Calculated properties

- ordered Hf0.75Zr0.25O2 (Amm2), +0.75% equibiaxial strain in (001): SevenNet-0+D3(BJ) (machine-learned potential) energy relative to the unstrained structure 2.142 meV/atom, mean in-plane stress σ∥ (positive = tensile) 4.079 GPa
- Fe4Co3Ni (Cmmm), -1% equibiaxial strain in (001): WC electronic density of states near the Fermi level (within about 0.2 eV) 1.020 states/eV per atom, spin polarization near EF -71.35 %, maximum site-projected spin moment 2.674 μB
- Na2ZnGe (Cmcm), +1.2% shear, axes [010] and [100]: PBE avg. NN distance rNN 2.799 angstrom, shortest Zn–neighbor distance in the first coordination shell 2.451 angstrom, maximum distance from Zn to its first-shell neighbors 2.759 angstrom
- Ba2HfZrTe6 (P-3m1), 1 GPa: PBE volumetric change -2.944 %